First-principles data

According to r²SCAN, Mg2Ag5 in C2/c has a reflectance (450 nm) of 79 %, a reflectance (550 nm) of 88 %, a reflectance (633 nm) of 91 % and a reflectance (650 nm) of 91 %. At the r²SCAN level, Ga4Al2Bi in C2/m shows a reflectance (450 nm) of 85 %, a reflectance (550 nm) of 85 %, a reflectance (633 nm) of 86 % and a reflectance (650 nm) of 86 %. According to r²SCAN, YZrGa in P4/nmm has a reflectance (450 nm) of 45 %, a reflectance (550 nm) of 50 %, a reflectance (633 nm) of 54 % and a reflectance (650 nm) of 55 %. According to r²SCAN, SrMg4Ir in Pmma has a reflectance (450 nm) of 53 %, a reflectance (550 nm) of 57 %, a reflectance (633 nm) of 64 % and a reflectance (650 nm) of 65 %.